Ru self-diffusion along the Σ7 (21-30)[0001] symmetric tilt grain boundary in hcp Ru / r2SCAN (remark: this method missed its lab check) / formation energy of the Ru vacancy: 1.24 eV / formation energy of the Ru self-interstitial: 1.36 eV